Simulation summary

Compound & System & Method & Remark & Result \\
\hline
β-Ga2O3(010) (clean surface) & etch step CF3I(g) → CF3 (on 1 O) + I (on 2 Ga), with the surface's Ga-O formed, and Ga-O and Ga-O parted (CF3I breaking its C-I bond), 1.37 nm² supercell & r²SCAN+rVV10 & the surface is metastable, as it has a lower form; so low a frequency is only rough & lower bound on the magnitude of the TS imaginary frequency 197 cm-1 \\
reaction IrCp(CO)2* → IrCp(CO)* + CO* on Ir(111) precovered with 1.2 (Cp) per nm² & 1.61 nm² surface supercell & optB88-vdW//rev-vdW-DF2 & the same calculation in rev-vdW-DF2 missed its lab check on clean surfaces' barriers & Ea,app (from the gas-phase reactant) -2.89 eV \\
substitutional Fe on an Ga site with added H near the amorphous SiO2/amorphous InGaZnO4 interface & 2.6 Å into the a-InGaZnO4 from interface 1 & r2SCAN & one site in one model; not checked against measurements & binding energy versus interstitial H 6.0 Å into amorphous InGaZnO4, positive if bound, EF at the center of the a-InGaZnO4 band gap 0.06 eV; EB, positive when bound, relative to interstitial H 6.0 Å deep in amorphous InGaZnO4, EF = E_CBM of amorphous InGaZnO4 0.06 eV \\
sapphire (aluminum(III) oxide) & Ag interstitial defect (Ag_i), N↑ − N↓ equivalent to 1 μB at q = +2 and 0 μB at q = +1 & HISS & the same atoms are lower as another defect; such values missed their lab check & vertical photoluminescence energy for electron capture at charge +2 5.50 eV; vertical photoionisation energy for electron release from charge state +1 8.36 eV; vertical PL energy, valence band hole captured by the defect at q = +1 1.09 eV; vertical optical ionization energy, hole to the valence band, initial charge state +2 3.95 eV \\
the reaction Rh(EtCp)(cod)* → Rh(EtCp)* + cod* on Rh(211) precovered with 7.9 NH per nm² & 1.78 nm² cell, cod: 1,5-cyclooctadiene & optB88-vdW//rev-vdW-DF2 & the same calculation in rev-vdW-DF2 missed its lab check on clean surfaces' barriers; the clean surface was searched harder than the layer; DFT didn't follow the whole path; it binds differently on the clean surface; the clean surface's value is doubtful & transition-state energy relative to that on the clean surface, both referenced to the gas phase 3.28 eV \\
α-cristobalite SiO2(101) with 4.9 single silanols per nm² & reaction Ni(CO)4 → Ni(CO)3* + CO (neutral ligand's displacement), 1.63 nm² cell & transition-state theory on r²SCAN+rVV10 & not checked against measurements & base-10 logarithm of the rate constant (s⁻¹) at 300 °C, with the adsorbed state as the initial state 2.7; base-10 logarithm of the rate constant (s⁻¹) at 400 °C, with the adsorbed state as the initial state 4.4 \\
amorphous oxide of Ga and Zn in the atomic ratio 5:1 & O atom (bonded to 2 Ga and 2 Zn; to 2 Ga and 1 Zn without the defect; 2.67 Å from the defect) at interstitial H (charge -1; as a hydroxyl; nearest metals Ga at 2.3 Å, Ga at 2.6 Å, Ga at 2.7 Å, Zn at 3.0 Å and Ga at 3.2 Å) & HSE06 on r²SCAN geometries & such values missed their lab check; a learned potential made the glass; metals trap two of the electrons; includes a lasting rearrangement of the glass & ¹⁷O C_Q -3.29 MHz \\
WCl6 adsorbed on bare monoclinic HfO2(-111) & coverage 0.76 per nm², intact & r²SCAN+rVV10 & not checked against measurements; at best metastable, as a reacted form is lower in r2SCAN+rVV10; a bond of the surface opens & ΔE_ads (negative means binding) -1.71 eV \\
AlN:Zn,Sn (25 and 25 cat%, respectively), layered hexagonal structure with the layers fixed flat & fully relaxed, single Al24Zn12Sn12N48 SQS & r²SCAN+rVV10 & - & Al effective coordination number 4.1; average length of bonds to Al 1.944 Å; Zn effective coordination number 3.7; average length of bonds to Zn 2.047 Å; Sn effective coordination number 4.5; average length of bonds to Sn 2.088 Å \\
zircon (ZrSiO4) & F-P pair (FO–PSi), charge -1, spin 1/2, about C1 symmetry, nucleus: F with 2 Zr at 2.10 to 2.18 Å, 3 O at 2.32 to 2.40 Å and 1 P at 2.40 Å, part of the defect, 2.18 Å from the atom with the most spin & PBEsol on HSE06 geometries & this charge is never the stable one; in a test radical the isotropic part was over 25% off the all-electron value & ¹⁹F isotropic hyperfine interaction A_iso 12.1 MHz; ¹⁹F dipolar hyperfine coupling T (A∥ = A_iso + 2T) 30.1 MHz \\
reaction AlH3(N(CH3)3)* → AlH3* + N(CH3)3* on Al/Sc-terminated Al3Sc(111) precovered with 3.0 (Cp) per nm² & 2.03 nm² surface supercell & harmonic transition-state theory on RPBE//rev-vdW-DF2 & may include a further rebuilding of the surface; no saddle was found on the path; may be too fast, as any rise to the separated fragments isn't counted & common logarithm of the reaction probability per surface collision from the gas phase at 300 °C, layer blocking not included -7.0 \\
S on As's site with added H near the interface of Al2O3 on As-terminated In0.5Ga0.5As(001) & interface 1 (Al2O3 on the upper As-terminated In0.5Ga0.5As(001) face), 4.0 Å into the In0.5Ga0.5As & HSE06 & one site in one model; its depth differs with its charge; this method missed its lab check & Fermi level position above the In0.5Ga0.5As VBM where the stable charge state changes between +2 and 0 0.17 eV \\
transition state of the gas-phase reaction Hf(CH3O)(MeCp)2(CH3) + HOSiH2OSiH2OH → Hf(OSiH2OSiH2OH)(CH3O)(MeCp)2 + CH4 & singlet path; path: direct proton transfer from the second OH; second reactant: a molecular model of a pair of neighbouring silanols; surface modeled: silica & ωB97X-D3(BJ) & - & r(Hf–O) for the bond being formed 4.07 Å; BO_Mayer(Hf–O) of the forming bond 0.03; r(H–C) for the bond being formed 1.56 Å; BO_Mayer(H–C) of the forming bond 0.27; r(H–O) for the bond being formed 2.84 Å; BO_Mayer(H–O) of the forming bond 0.00 \\
hydroxylated wurtzite ZnO(0001), with 5.6 bridging OH per nm² & ordered monolayer of the silanetriol C10H7F17O3Si (O-H* + R-Si(OH)3 → O-Si(OH)2R* + H2O, R = 1H,1H,2H,2H-perfluorodecyl), 2.77 molecules per nm², 1 per cell & optB88-vdW on rev-vdW-DF2 geometries & not checked against measurements; the polar slab has an unscreened field; the silanes aren't cross-linked; protons moved, so the layer isn't quite the equation's product; includes a rearrangement of the surface & SAM formation energy per molecule vs the unfunctionalized surface and gas-phase precursor (negative if exothermic) -3.05 eV \\
gas-phase ligand exchange between WBr5 and SiH2Cl2 to form WHBr4 and SiHBrCl2 & - & r²SCAN-D4//ωB97X-D3(BJ) & not checked against measurements; strong spin-orbit coupling is left out & 298 K reaction enthalpy -8.1 kJ mol⁻¹ \\
Ga dangling bond with three N back-bonds plus an added Cl atom near the interface between SiO2 and the polar faces of GaN & 0.6 Å into the GaN from its (0001) gallium-face interface with SiO2 (interface 1) & HSE06 & one site in one model; the passivant also bonds to other atoms & net spin magnetic moment in charge state +1 1 Bohr magnetons; shortest bond length of the Cl atom, to Ga, charge state +1 2.225 Å; net atomic charge on the Cl atom from IAO population analysis, charge state +1 -0.09 e; maximum on-site spin moment from Hirshfeld partitioning, on N, charge state +1 0.69 Bohr magnetons \\